Computed values

Sm$_3$OSF$_5$ (Pm, No. 6) was studied in HSE06 (remark: 4f levels left out), where its calculated smallest valence-to-conduction band separation at the same k-point equals 4.70 eV.